DFT results

With DFT (r2SCAN), we obtain for Tl3BiF6 (R3, no. 146) a r2SCAN electronic dielectric constant of 3.45.

With DFT (r2SCAN), we obtain for Ge2(OH)3F (P31m, no. 157) a r2SCAN electronic dielectric constant of 3.09.

With DFT (r2SCAN), we obtain for K3PdH3 (P4/mbm, no. 127) a r2SCAN electronic dielectric constant of 3.68.

With DFT (r2SCAN), we obtain for Sr2GaSbO6 (I4/m) a r2SCAN electronic dielectric constant of 3.98.

With DFT (r2SCAN), we obtain for RbSbSe2 (C2/c, no. 15) a r2SCAN electronic dielectric constant of 5.59.

Calculations on Sc2(CN2)3 (C2/m) with DFT (r2SCAN) yield a r2SCAN electronic dielectric constant of 4.29.

Calculations on LuAgCdSe3 (Imm2, no. 44) with DFT (r2SCAN) yield a r2SCAN electronic dielectric constant of 8.85.

Calculations on CsWAsO6 (P3, no. 143) with DFT (r2SCAN) yield a r2SCAN electronic dielectric constant of 3.45.

With DFT (r2SCAN), we obtain for LiVO3 (lithium metavanadate) (R3c, no. 161) a r2SCAN electronic dielectric constant of 5.45.

With DFT (r2SCAN), we obtain for KNa2BN2 (I4/mmm, no. 139) a r2SCAN electronic dielectric constant of 3.01.

Calculations on RbBr3 (I4/mcm) with DFT (r2SCAN) yield a r2SCAN electronic dielectric constant of 4.15.

With DFT (r2SCAN), we obtain for KI3O8 (P-421m) a r2SCAN electronic dielectric constant of 3.25.

With DFT (r2SCAN), we obtain for Cs2Pb2O3 (R3m, no. 160) a r2SCAN electronic dielectric constant of 3.79.

Calculations on LiBiF4 (I41/a, no. 88) with DFT (r2SCAN) yield a r2SCAN electronic dielectric constant of 2.78.

Calculations on Ca2HfZrN4 (R-3m, no. 166) with DFT (r2SCAN) yield a r2SCAN electronic dielectric constant of 8.35.

Calculations on CdGaSbSe (R3m, no. 160) with DFT (r2SCAN) yield a r2SCAN electronic dielectric constant of 10.15.